Computed values

[r2SCAN+rVV10 on rescaled PBEsol geometries] Al in Fm-3m, In solute atom at the (111) surface, unreconstructed, with the B step (close-packed, with a triangular microfacet), on the vicinal (332) surface with terraces 13.1 Å wide, one In per 8.5 Å of step (remark: this method missed its lab check): binding energy to the step (from its best terrace site to its best step site, positive if it gathers at steps) = 0.33 eV, change in the step energy per length (on moving the In from the terrace to the step) = -39 meV/Å, log10 of the ratio of its best step site's occupancy to its best terrace site's (dilute Boltzmann estimate at 25 °C) = 5.6, log10 of the ratio of its best step site's occupancy to its best terrace site's (dilute Boltzmann estimate at 200 °C) = 3.5, log10 of the ratio of its best step site's occupancy to its best terrace site's (dilute Boltzmann estimate at 400 °C) = 2.5
[GGA-PBEsol] TiN (titanium nitride) in Fm-3m, adsorbed Cl* on the (100) facet, unreconstructed, with the step along [010], on the vicinal (501) surface with terraces 10.5 Å wide, one Cl per 8.4 Å of step (remark: the same calculation in r2SCAN+rVV10 missed its lab check): binding energy to the step (from its best terrace site to its best step site, positive if it gathers at steps) = 0.91 eV, change in the step energy per length (on moving the Cl from the terrace to the step) = -109 meV/Å, log10 of the ratio of its best step site's occupancy to its best terrace site's (dilute Boltzmann estimate at 25 °C) = 15.5, log10 of the ratio of its best step site's occupancy to its best terrace site's (dilute Boltzmann estimate at 200 °C) = 9.7, log10 of the ratio of its best step site's occupancy to its best terrace site's (dilute Boltzmann estimate at 400 °C) = 6.8
[RPBE on rescaled PBEsol geometries] Ir in Fm-3m, solute Mo on the (111) surface, unreconstructed, with the B step (close-packed, with a triangular microfacet), on the vicinal (332) surface with terraces 12.5 Å wide, one Mo per 8.1 Å of step (remark: the same calculation in r2SCAN+rVV10 missed its lab check): binding energy to the step (from its best terrace site to its best step site, positive if it gathers at steps) = 0.35 eV, change in the step energy per length (on moving the Mo from the terrace to the step) = -43 meV/Å, log10 of the ratio of its best step site's occupancy to its best terrace site's (dilute Boltzmann estimate at 25 °C) = 6.0, log10 of the ratio of its best step site's occupancy to its best terrace site's (dilute Boltzmann estimate at 200 °C) = 3.8, log10 of the ratio of its best step site's occupancy to its best terrace site's (dilute Boltzmann estimate at 400 °C) = 2.6
[r2SCAN+rVV10 on rescaled PBEsol geometries] Ru in P6_3/mmc, W solute atom at the (0001) surface, unreconstructed, with the B step (close-packed, with a triangular microfacet), on the vicinal (01-19) surface with terraces 10.5 Å wide on average, between A and B steps in turn, one W per 8.1 Å of step (remark: this method missed its lab check): binding energy to the step (from its best terrace site to its best step site, positive if it gathers at steps) = 0.32 eV, change in the step energy per length (on moving the W from the terrace to the step) = -39 meV/Å, log10 of the ratio of its best step site's occupancy to its best terrace site's (dilute Boltzmann estimate at 25 °C) = 5.4, log10 of the ratio of its best step site's occupancy to its best terrace site's (dilute Boltzmann estimate at 200 °C) = 3.4, log10 of the ratio of its best step site's occupancy to its best terrace site's (dilute Boltzmann estimate at 400 °C) = 2.4